Calculated properties

| compound | space group | theory | formation energy [eV per atom] |
|---|---|---|---|
| tetragonal FeIr3 | I4/mmm, tetragonal | DFT (r2SCAN) | -0.10 |
| hexagonal PtAg | P-6m2, hexagonal | DFT (r2SCAN) | -0.07 |
| LiYb2Pt2 | Immm | DFT (r2SCAN) | -1.01 |
| Ta2O3F4 | P4/m | DFT (r2SCAN) | -3.31 |
| hexagonal CdWN2 | P63/mmc, hexagonal | DFT (r2SCAN) | -0.18 |
| Ag2HgI4 | I-4 | r²SCAN+rVV10 | -0.29 |
| monoclinic SbAsO3 | P21, monoclinic | rev-vdW-DF2 | -1.32 |
| tetragonal NaBeAs | P4/nmm, tetragonal | hybrid DFT (HSE06) | -0.47 |